Simulation summary

PET-OMat-S (machine-learned potential) gives Sc2Fe3Al(10-10) surface (P6_3/mmc, no. 194) (4.3 Å film) a surface energy of 1.7 J/m^2. HSE06 predicts that Ba2PdCuP2(11-20) surface (P-6m2, no. 187) (8.3 Å film) (remark: doubtful: it includes the strain energy of another functional's geometry) has a surface energy of 0.8 J/m^2. HSE06 gives Al2SbBi(110) surface (I-42d, no. 122) (4.4 Å film) a surface energy of 0.4 J/m^2. PBEsol predicts that HfPd4Au4(001) surface (I4/mmm, no. 139) (3.9 Å film) has a surface energy of 1.7 J/m^2. PBEsol+SOC gives ZrAu2Ga(110) surface (Fm-3m, no. 225) (7.0 Å film) a surface energy of 1.3 J/m^2. r2SCAN gives the (001) surface of SrGeN2 (P21/c) (10.5 Å film) a surface energy of 1.3 J/m^2. HSE06 gives the (101) surface of CoIn2 (I4/mcm) (4.2 Å film) (remark: doubtful: it includes the strain energy of another functional's geometry) a surface energy of 0.9 J/m^2. r2SCAN+SOC gives ordered In0.6Al0.4P(010) surface (C2/m, no. 12) (3.7 Å film) (remark: doubtful: it includes the strain energy of another functional's geometry) a surface energy of 0.5 J/m^2. WC gives La5NS4(100) surface (I4/mmm, no. 139) (8.1 Å film) (remark: doubtful: it includes the strain energy of another functional's geometry) a surface energy of 1.1 J/m^2. vdW-DF predicts that the (10-10) surface of IrNi (R-3m) (4.6 Å film) (remark: doubtful: it includes the strain energy of another functional's geometry) has a surface energy of 2.7 J/m^2. HSE06 gives the (100) surface of LaBi2Sb2 (Cmcm) (4.5 Å film) (remark: doubtful: it includes the strain energy of another functional's geometry) a surface energy of 0.4 J/m^2. rMS-RPBEl predicts that NaLiTe(100) surface (P4/nmm, no. 129) (9.0 Å film) (remark: doubtful: it includes the strain energy of another functional's geometry) has a surface energy of 0.3 J/m^2. LDA predicts that Ag7Cu(100) surface (Cmmm, no. 65) (11.7 Å film) (remark: doubtful: it includes the strain energy of another functional's geometry) has a surface energy of 1.4 J/m^2. PET-OMAD-S (machine-learned potential) gives the (010) surface of Hf2NbAl (Cmcm) (9.9 Å film) a surface energy of 2.0 J/m^2. HSE12s+SOC gives Hf2VC3(110) surface (I4/mmm, no. 139) (4.5 Å film) (remark: doubtful: it includes the strain energy of another functional's geometry) a surface energy of 1.6 J/m^2. PBEsol gives the (100) surface of SrCuZnGe2 (P4/nmm) (8.6 Å film) a surface energy of 0.9 J/m^2. vdW-DF-C09 predicts that Y2HfO5(001) surface (Cmcm, no. 63) (10.8 Å film) (remark: doubtful: it includes the strain energy of another functional's geometry) has a surface energy of 1.6 J/m^2. PBEsol predicts that Pt5Al(100) surface (C2/m, no. 12) (11.5 Å film) has a surface energy of 1.9 J/m^2. MACE-MPA-0 (machine-learned potential) predicts that Ti2Cr2CN3(11-20) surface (R-3m, no. 166) (5.9 Å film) has a surface energy of 2.3 J/m^2. PET-MAD-S 1.6 (machine-learned potential) gives K5H4F(100) surface (Immm, no. 71) (5.9 Å film) a surface energy of 0.4 J/m^2. MACE-MPA-0 (machine-learned potential) predicts that the (0001) surface of D019 MoCo3 (P63/mmc) (6.0 Å film) has a surface energy of 2.5 J/m^2. HSE06 predicts that IrZnIn2(0001) surface (P6_3/mmc, no. 194) (8.6 Å film) (remark: doubtful: it includes the strain energy of another functional's geometry) has a surface energy of 1.0 J/m^2. rev-vdW-DF2 predicts that Pb4GeTe5(110) surface (I4, no. 79) (21.3 Å film) (remark: doubtful: it includes the strain energy of another functional's geometry) has a surface energy of 0.4 J/m^2. PBEsol predicts that K2PtCl6-type Rb2HfCl6(111) surface (11.7 Å film) has a surface energy of 0.1 J/m^2.